Simulation summary

monoclinic HgSeSO7 [Pc] / HSE06+D3 / computed band gap Eg: 3.61 eV
hexagonal Al6Th2Tb [P6/mmm] / r2SCAN / density: 6.28 g/cc / ΔE vs. competing phases: 34 meV/atom / density of states at the Fermi energy: 0.38 per eV per atom